Calculated properties

the vapor-phase ligand metathesis of PtF6 with AlI3 giving PtF5I and AlFI2 was studied in ωB97X-D3(BJ), where its distance between the newly bonded Pt and I atoms in the first product equals 2.60 angstrom, its Mayer bond index for the Pt-I bond formed in the first product equals 0.60, its q_Hirshfeld(Pt) in product 1 equals 0.81 e, its Al-F bond length in the second product (bond formed by the reaction) equals 1.64 angstrom, its Al-F Mayer BO (bond formed, product 2) equals 1.14 and its Hirshfeld atomic charge of Al in the second reaction product equals 0.50 e.